Relaxed structures from a DFT study of interstitial F at the C core of the 90° Shockley partial in SiC (F-43m)

They can include metastable forms and reference structures, such as a clean host or a free molecule. Learned potentials proposed many of the starting structures, and made any amorphous part.

The defect in the dipole's cell (C288FSi288, charge +3), relaxed in r2SCAN:
577
Lattice="15.0888 -15.1411 0.0158 16.9147 15.1411 -0.0209 0 0 12.3218" pbc="T T T"
C 8.445 -7.883 0.014
Si 15.611 -7.254 0.006
C 15.647 -5.362 0.008
C 20.93 -5.379 0.007
Si 22.7 -4.793 0.015
Si 6.603 -4.7 0.009
Si 12.091 -4.717 0.003
Si 17.432 -4.735 0.006
C 22.76 -2.899 0.019
C 6.528 -2.806 0.004
C 12.192 -2.823 0.005
C 17.541 -2.842 0.009
Si 2.881 -2.199 0.007
Si 14.029 -2.199 0.008
Si 19.335 -2.223 -0.001
C 2.628 -0.309 0.025
C 14.286 -0.314 0.012
Si 0.817 0.324 -0.002
Si 16.086 0.326 0.004
Si 6.048 0.367 0.02
C 16.273 2.213 0.006
C 11.063 2.344 -0.005
Si 18.071 2.849 0.004
Si 23.542 2.774 0.032
Si 12.82 2.901 0.002
C 18.15 4.735 0.005
C 23.552 4.682 0.025
C 12.864 4.764 0.004
Si 25.359 5.336 -0.003
Si 14.627 5.38 0.003
Si 19.944 5.361 0.007
C 9.341 7.244 -0.004
C 14.636 7.256 0.001
C 19.966 7.255 0.002
Si 11.112 7.835 0.002
Si 16.401 7.89 -0.003
Si 21.755 7.888 0.005
C 11.097 9.693 0.01
C 16.366 9.776 -0.011
C 21.733 9.788 -0.006
Si 12.841 10.346 -0.016
Si 18.131 10.41 -0.012
Si 24.537 -2.352 0.09
Si 10.919 0.503 0.127
C 25.095 -0.536 0.436
Si 8.797 0.511 1.183
C 26.597 -0.502 1.264
C 13.056 -12.935 1.54
Si 14.821 -12.293 1.546
C 14.742 -10.405 1.546
C 20.033 -10.365 1.531
Si 11.14 -9.801 1.547
Si 16.51 -9.769 1.546
C 11.132 -7.888 1.545
C 16.495 -7.882 1.546
C 21.777 -7.879 1.539
Si 12.933 -7.254 1.547
Si 23.545 -7.297 1.549
Si 18.264 -7.25 1.545
C 12.968 -5.353 1.549
C 18.298 -5.364 1.547
C 7.551 -5.302 1.545
Si 20.069 -4.753 1.545
Si 9.368 -4.667 1.509
Si 14.772 -4.731 1.548
C 20.164 -2.86 1.548
C 9.408 -2.734 1.454
Si 21.933 -2.266 1.542
Si 26.995 -2.337 1.512
Si 11.329 -2.159 1.529
Si 16.693 -2.206 1.546
C 22.215 -0.362 1.544
C 16.939 -0.317 1.539
Si 18.757 0.315 1.514
Si 23.966 0.275 1.532
Si 30.174 0.314 1.505
C 3.264 2.23 1.531
C 13.641 2.222 1.544
C 18.96 2.2 1.54
C 8.447 2.32 1.47
Si 26.3 2.737 1.532
Si 20.785 2.819 1.537
Si 4.983 2.908 1.514
Si 10.199 2.95 1.529
Si 15.419 2.855 1.545
C 15.492 4.739 1.543
C 20.846 4.712 1.548
C 26.247 4.663 1.532
C 10.218 4.797 1.539
Si 6.697 5.404 1.51
Si 11.989 5.381 1.543
Si 17.27 5.373 1.543
C 11.989 7.244 1.55
C 22.669 7.248 1.547
C 17.29 7.261 1.538
Si 13.75 7.873 1.541
Si 19.07 7.893 1.538
C 13.715 9.753 1.537
C 19.043 9.788 1.531
Si 15.468 10.396 1.528
Si 20.823 10.428 1.532
C 15.374 12.283 1.514
Si 17.116 12.931 1.517
C 16.891 14.822 1.515
Si 7.547 -7.233 1.556
C 23.545 -5.439 1.556
Si 25.316 -4.891 1.575
C 25.304 -3.052 1.614
C 3.829 -2.815 1.551
C 14.879 -2.836 1.552
Si 5.612 -2.152 1.565
C 5.339 -0.262 1.609
C 11.733 -0.298 1.591
Si 3.479 0.346 1.559
Si 13.49 0.335 1.561
C 24.394 2.084 1.639
Si 22.654 5.33 1.565
F 24.487 -0.739 2.924
C 9.086 -0.279 2.914
Si 8.595 -2.115 3.028
C 29.261 -0.335 3.008
Si 21.325 0.329 3.036
Si 27.379 0.267 2.961
Si 7.58 2.953 3.018
C 7.581 4.804 3.045
Si 14.471 12.918 3.045
C 15.72 -12.925 3.084
Si 17.468 -12.282 3.089
C 12.052 -10.423 3.085
C 17.399 -10.399 3.086
Si 13.839 -9.781 3.085
Si 19.152 -9.757 3.081
C 8.444 -7.889 3.092
C 13.826 -7.887 3.085
C 19.137 -7.881 3.084
Si 15.61 -7.257 3.086
Si 20.9 -7.27 3.081
Si 10.239 -7.233 3.082
C 15.647 -5.365 3.087
C 20.912 -5.399 3.088
C 10.257 -5.305 3.071
Si 22.676 -4.84 3.092
Si 12.081 -4.707 3.087
Si 17.43 -4.738 3.086
Si 6.654 -4.645 3.09
C 22.707 -2.952 3.098
C 27.845 -2.893 3.084
C 12.162 -2.806 3.097
C 17.537 -2.846 3.086
C 6.649 -2.674 3.089
Si 24.456 -2.545 3.127
Si 2.872 -2.2 3.084
Si 14.019 -2.194 3.093
Si 19.322 -2.231 3.083
C 2.632 -0.308 3.083
C 14.285 -0.309 3.111
C 19.567 -0.336 3.082
Si 0.828 0.326 3.065
Si 16.092 0.327 3.09
Si 10.862 0.354 3.099
C 11.012 2.24 3.064
C 16.279 2.212 3.082
C 21.66 2.17 3.12
C 27.242 2.163 3.055
C 5.827 2.348 3.066
Si 18.075 2.848 3.08
Si 29.043 2.821 3.053
Si 12.787 2.859 3.079
C 12.845 4.737 3.083
C 18.156 4.737 3.081
C 23.552 4.665 3.122
Si 25.358 5.329 3.08
Si 9.343 5.402 3.074
Si 14.617 5.366 3.082
Si 19.95 5.365 3.085
C 14.629 7.247 3.08
C 9.339 7.257 3.081
C 19.976 7.265 3.078
Si 11.111 7.843 3.096
Si 16.397 7.884 3.077
Si 21.771 7.904 3.082
C 11.092 9.703 3.113
C 16.362 9.771 3.069
C 21.765 9.826 3.072
Si 12.832 10.359 3.081
Si 18.127 10.407 3.068
C 18.03 12.296 3.057
Si 6.004 0.504 3.197
Si 23.533 2.751 3.179
Si 8.12 0.518 4.271
C 13.041 -12.939 4.616
Si 14.814 -12.298 4.623
C 14.737 -10.41 4.626
C 20.033 -10.362 4.63
Si 11.157 -9.777 4.626
Si 16.506 -9.775 4.626
C 11.142 -7.873 4.621
C 16.489 -7.889 4.627
C 21.78 -7.875 4.622
Si 18.256 -7.26 4.625
Si 23.548 -7.283 4.636
Si 7.545 -7.236 4.633
Si 12.938 -7.249 4.624
C 12.971 -5.353 4.623
C 18.282 -5.381 4.628
C 23.544 -5.417 4.643
C 7.551 -5.306 4.63
Si 20.048 -4.785 4.633
Si 9.365 -4.67 4.623
Si 14.773 -4.733 4.626
C 20.115 -2.91 4.633
C 3.814 -2.831 4.618
C 14.88 -2.841 4.627
C 9.402 -2.737 4.623
Si 26.972 -2.263 4.622
Si 5.584 -2.156 4.625
Si 16.688 -2.208 4.626
C 22.101 -0.498 4.605
C 26.674 -0.376 4.565
C 16.925 -0.32 4.626
Si 3.427 0.342 4.636
Si 13.433 0.342 4.649
Si 18.713 0.323 4.617
Si 30.16 0.312 4.559
C 3.26 2.231 4.617
C 13.631 2.222 4.623
C 18.938 2.206 4.626
C 8.438 2.322 4.555
Si 20.751 2.838 4.638
Si 26.358 2.825 4.624
Si 4.981 2.913 4.62
Si 10.194 2.909 4.599
Si 15.417 2.85 4.621
C 15.491 4.735 4.621
C 20.835 4.724 4.631
C 26.282 4.716 4.618
C 10.215 4.772 4.609
Si 22.646 5.34 4.644
Si 6.7 5.404 4.596
Si 11.984 5.373 4.624
Si 17.27 5.369 4.621
C 11.988 7.239 4.632
C 17.289 7.257 4.616
C 22.666 7.253 4.625
Si 13.75 7.868 4.62
Si 19.069 7.889 4.617
C 13.718 9.746 4.615
C 19.04 9.781 4.608
Si 15.468 10.396 4.606
Si 20.819 10.419 4.609
C 15.372 12.287 4.589
Si 17.116 12.931 4.593
C 16.894 14.824 4.575
Si 25.303 -4.832 4.671
C 25.271 -2.936 4.694
Si 21.871 -2.398 4.658
Si 11.293 -2.16 4.653
C 5.188 -0.286 4.675
C 11.571 -0.272 4.694
C 24.56 2.15 4.735
C 23.397 -0.415 4.881
Si 25.027 0.355 5.212
C 7.827 -0.287 5.982
Si 8.323 -2.148 6.1
C 29.373 -0.341 6.112
Si 27.593 0.261 6.092
C 5.875 2.258 6.145
Si 29.052 2.832 6.149
Si 7.586 2.94 6.106
C 7.58 4.794 6.13
Si 9.345 5.391 6.148
C 16.367 9.776 6.147
Si 18.132 10.409 6.147
C 18.037 12.299 6.136
Si 14.481 12.905 6.131
C 15.714 -12.927 6.164
Si 17.462 -12.283 6.169
C 12.055 -10.416 6.168
C 17.398 -10.398 6.167
Si 13.84 -9.778 6.168
Si 19.149 -9.744 6.163
C 8.442 -7.884 6.175
C 13.824 -7.884 6.167
C 19.138 -7.871 6.165
Si 15.607 -7.257 6.168
Si 20.906 -7.26 6.166
Si 10.243 -7.242 6.163
C 15.641 -5.366 6.169
C 20.926 -5.384 6.172
C 10.272 -5.33 6.152
Si 22.7 -4.801 6.196
Si 6.603 -4.7 6.169
Si 12.09 -4.719 6.164
Si 17.424 -4.741 6.17
C 22.745 -2.912 6.205
C 27.847 -2.912 6.152
C 6.529 -2.807 6.164
C 12.19 -2.825 6.164
C 17.523 -2.849 6.17
Si 2.882 -2.199 6.165
Si 14.026 -2.201 6.167
Si 19.307 -2.236 6.175
C 2.63 -0.309 6.182
C 14.282 -0.316 6.169
C 19.549 -0.339 6.151
Si 0.82 0.324 6.153
Si 16.077 0.325 6.161
Si 21.316 0.323 6.227
Si 6.049 0.368 6.182
C 16.27 2.211 6.164
C 21.653 2.169 6.162
C 27.263 2.154 6.16
C 11.064 2.344 6.155
Si 18.065 2.849 6.166
Si 23.521 2.772 6.24
Si 12.822 2.9 6.162
C 18.15 4.735 6.164
C 23.542 4.683 6.188
C 12.865 4.764 6.164
Si 25.353 5.335 6.164
Si 14.628 5.379 6.162
Si 19.943 5.364 6.169
C 9.341 7.248 6.155
C 14.637 7.256 6.159
C 19.966 7.256 6.161
Si 11.106 7.854 6.171
Si 16.402 7.889 6.156
Si 21.756 7.887 6.163
C 11.083 9.728 6.191
C 21.734 9.787 6.152
Si 12.835 10.357 6.153
Si 24.51 -2.269 6.301
Si 10.92 0.503 6.287
C 25.153 -0.455 6.914
Si 8.798 0.511 7.345
C 26.651 -0.489 7.519
C 9.408 -2.734 7.615
C 8.447 2.32 7.631
C 13.059 -12.935 7.698
Si 14.822 -12.293 7.705
C 14.742 -10.406 7.707
C 20.033 -10.367 7.692
Si 11.136 -9.801 7.71
Si 16.509 -9.771 7.707
C 11.131 -7.887 7.706
C 16.492 -7.885 7.707
C 21.779 -7.881 7.701
Si 12.932 -7.255 7.709
Si 18.261 -7.254 7.707
Si 23.549 -7.297 7.712
Si 7.546 -7.231 7.717
C 12.965 -5.354 7.71
C 18.29 -5.37 7.708
C 23.547 -5.447 7.722
C 7.551 -5.3 7.706
Si 20.061 -4.761 7.713
Si 9.368 -4.666 7.67
Si 14.768 -4.733 7.711
C 20.138 -2.871 7.711
C 3.83 -2.815 7.71
C 14.871 -2.839 7.714
Si 21.906 -2.28 7.731
Si 26.982 -2.335 7.71
Si 5.613 -2.152 7.725
Si 11.329 -2.159 7.69
Si 16.68 -2.209 7.712
C 22.147 -0.38 7.687
C 16.905 -0.319 7.706
Si 3.48 0.346 7.719
Si 13.49 0.333 7.722
Si 18.702 0.319 7.708
Si 30.196 0.314 7.661
C 3.264 2.229 7.691
C 13.641 2.22 7.704
C 18.942 2.203 7.707
Si 26.276 2.739 7.713
Si 20.768 2.831 7.726
Si 4.983 2.907 7.676
Si 15.418 2.853 7.706
Si 10.2 2.95 7.689
C 15.493 4.737 7.703
C 20.839 4.721 7.712
C 26.244 4.668 7.697
C 10.219 4.797 7.699
Si 22.649 5.339 7.73
Si 6.697 5.403 7.671
Si 11.989 5.382 7.702
Si 17.27 5.372 7.704
C 11.99 7.246 7.706
C 17.291 7.26 7.698
C 22.667 7.254 7.707
Si 13.751 7.872 7.699
Si 19.07 7.894 7.699
C 13.719 9.749 7.694
C 19.043 9.788 7.691
Si 15.47 10.394 7.686
Si 20.823 10.428 7.691
C 15.379 12.28 7.67
Si 17.12 12.929 7.674
C 16.904 14.821 7.667
Si 25.293 -4.832 7.769
C 25.263 -2.982 7.837
C 5.339 -0.262 7.77
C 11.734 -0.299 7.751
C 24.367 2.122 7.82
Si 23.903 0.255 8.079
C 9.088 -0.279 9.074
Si 27.465 0.272 9.112
C 15.72 -12.926 9.244
Si 17.468 -12.283 9.249
C 12.056 -10.419 9.245
C 17.398 -10.401 9.247
Si 13.841 -9.779 9.246
Si 19.151 -9.76 9.242
C 13.826 -7.886 9.246
C 19.134 -7.888 9.245
Si 15.609 -7.257 9.247
Si 20.895 -7.276 9.243
Si 10.239 -7.231 9.244
C 15.645 -5.366 9.248
C 20.904 -5.416 9.249
C 10.257 -5.304 9.233
Si 12.081 -4.707 9.249
Si 17.428 -4.738 9.249
C 27.866 -2.913 9.244
C 17.529 -2.848 9.249
Si 2.874 -2.201 9.244
Si 8.596 -2.114 9.189
C 2.635 -0.309 9.244
C 19.533 -0.334 9.241
C 29.316 -0.336 9.162
Si 0.832 0.325 9.225
Si 21.324 0.276 9.224
C 11.013 2.239 9.224
C 16.274 2.213 9.248
C 27.257 2.167 9.216
C 5.827 2.348 9.227
Si 29.046 2.827 9.214
Si 12.788 2.857 9.239
Si 18.071 2.85 9.25
Si 7.579 2.952 9.18
C 12.846 4.735 9.24
C 18.154 4.739 9.245
C 7.581 4.802 9.206
Si 25.354 5.335 9.245
Si 9.344 5.4 9.235
Si 14.618 5.364 9.241
C 14.631 7.244 9.238
C 9.341 7.253 9.242
C 19.975 7.269 9.241
Si 16.398 7.883 9.237
Si 21.77 7.908 9.244
C 16.364 9.77 9.228
C 21.764 9.829 9.233
Si 12.839 10.35 9.24
Si 18.129 10.407 9.228
C 18.033 12.296 9.217
Si 14.484 12.914 9.203
C 8.443 -7.883 9.255
Si 22.668 -4.85 9.252
Si 6.654 -4.643 9.252
C 22.674 -3.019 9.252
C 12.16 -2.806 9.259
C 6.649 -2.673 9.25
Si 14.016 -2.195 9.257
Si 19.312 -2.225 9.251
C 14.279 -0.309 9.278
Si 16.083 0.327 9.263
Si 10.863 0.353 9.26
C 21.649 2.163 9.272
Si 23.526 2.78 9.346
C 23.543 4.692 9.29
Si 19.948 5.369 9.251
Si 11.111 7.844 9.251
C 11.098 9.698 9.266
Si 24.358 -2.351 9.395
Si 6.004 0.502 9.36
C 23.833 -0.515 9.883
Si 8.117 0.516 10.43
C 22.309 -0.5 10.597
C 26.777 -0.381 10.664
Si 30.177 0.311 10.723
C 8.437 2.321 10.716
C 15.382 12.285 10.75
C 16.905 14.824 10.739
C 13.048 -12.938 10.775
Si 14.817 -12.297 10.783
C 14.739 -10.408 10.787
C 20.033 -10.363 10.791
Si 11.157 -9.776 10.786
Si 16.507 -9.773 10.787
C 11.143 -7.872 10.782
C 16.491 -7.886 10.788
C 21.78 -7.879 10.783
Si 18.259 -7.256 10.785
Si 23.548 -7.286 10.796
Si 7.545 -7.232 10.795
Si 12.939 -7.248 10.785
C 12.973 -5.351 10.785
C 18.288 -5.375 10.788
C 23.549 -5.428 10.801
C 7.551 -5.303 10.792
Si 20.058 -4.769 10.786
Si 25.311 -4.84 10.815
Si 9.366 -4.668 10.785
Si 14.775 -4.731 10.788
C 25.295 -2.987 10.849
C 20.135 -2.891 10.789
C 3.813 -2.831 10.78
C 14.882 -2.84 10.791
C 9.402 -2.737 10.785
Si 21.903 -2.331 10.773
Si 26.98 -2.277 10.76
Si 5.583 -2.155 10.786
Si 11.293 -2.16 10.815
Si 16.692 -2.206 10.791
C 5.185 -0.286 10.838
C 16.931 -0.318 10.796
Si 3.425 0.341 10.8
Si 13.432 0.343 10.815
Si 18.73 0.32 10.784
C 3.258 2.23 10.779
C 13.63 2.222 10.786
C 18.942 2.207 10.791
Si 20.762 2.831 10.791
Si 26.354 2.818 10.785
Si 4.98 2.912 10.781
Si 10.194 2.907 10.76
Si 15.415 2.852 10.786
C 15.489 4.737 10.784
C 20.836 4.725 10.793
C 26.284 4.715 10.777
C 10.215 4.769 10.77
Si 6.699 5.402 10.757
Si 11.985 5.368 10.782
Si 17.269 5.37 10.784
Si 22.643 5.35 10.808
C 11.991 7.23 10.785
C 17.288 7.258 10.779
C 22.664 7.261 10.79
Si 13.752 7.863 10.779
Si 19.068 7.89 10.78
C 13.725 9.736 10.773
C 19.039 9.782 10.77
Si 15.471 10.394 10.766
Si 20.818 10.42 10.772
Si 17.122 12.931 10.754
C 11.57 -0.272 10.858
C 24.568 2.144 10.884
Si 25.038 0.261 11.019
C 7.826 -0.287 12.143
Si 21.498 0.272 12.225
Si 27.59 0.265 12.21
C 15.714 -12.926 12.327
Si 17.462 -12.282 12.33
C 12.059 -10.414 12.327
C 17.398 -10.396 12.328
Si 13.843 -9.776 12.328
Si 19.149 -9.742 12.324
C 13.827 -7.882 12.328
C 19.14 -7.868 12.326
Si 20.907 -7.256 12.323
Si 10.245 -7.241 12.323
C 10.273 -5.329 12.313
C 27.862 -2.922 12.298
Si 8.323 -2.148 12.261
C 19.64 -0.336 12.286
C 29.374 -0.34 12.274
C 21.688 2.162 12.308
C 27.278 2.157 12.311
C 5.875 2.257 12.306
Si 29.058 2.834 12.305
Si 7.585 2.939 12.267
C 7.579 4.792 12.291
Si 9.344 5.388 12.309
C 18.036 12.3 12.301
Si 14.488 12.907 12.287
